Calculated properties

clean W(110), reaction Mo(CO)6 → Mo(CO)5* + CO* at a full inhibitor layer of (dimethylamino)dimethyl(octyl)silane (bound by SiMe2(nOct)(NMe2) → SiC11H26N* + CH3*; 1.3 per nm²), less one molecule per cell,, 1.48 nm² periodic slab, gas held at 10 Pa
functional: transition-state theory on optB88-vdW//r2SCAN+rVV10
remark: not checked against measurements; an upper limit; with estimated vibrations
log10(r_net / s⁻¹) per site at 150 °C, competing reactions neglected: 4.2
log10(r_net / s⁻¹) per site at 250 °C, competing reactions neglected: 4.2
log10(r_net / s⁻¹) per site at 350 °C, competing reactions neglected: 4.1

bare TiN(100), reaction MoCl5 → MoCl4* + Cl* at a full inhibitor layer of 1,3-diisopropylimidazol-2-ylidene (bound by IiPr → C9H15N2* + ½ H2; 1.7 per nm²), less one molecule per cell,, 1.78 nm² cell, gas at 10 Pa
functional: transition-state theory on optB88-vdW//r2SCAN+rVV10
remark: not checked against measurements; its electronic state is in doubt; the product can fall back, so it assumes a further step that takes 1 s; with estimated vibrations
log10(r_net / s⁻¹) per site at 250 °C, competing reactions neglected: 1.4
log10(r_net / s⁻¹) per site at 400 °C, competing reactions neglected: 1.2
log10(r_net / s⁻¹) per site at 550 °C, competing reactions neglected: 1.1